Computed values

Task: estimate the HSE06 result for KInS2 (Pccn) (on the lattice of AgInS2) (remark: doubtful: a control may not isolate what it is meant to, or may not be quite as described).
Answer: calculated minimum direct band gap 2.573 eV and median photon energy hν for optical transitions 6.853 eV

Task: estimate the WC result for CsRbNa₄As₂ (Pmm2, orthorhombic) (remark: doubtful: the gap is so narrow that the bands may be crossed or inverted).
Answer: calculated bandgap energy 0.07 eV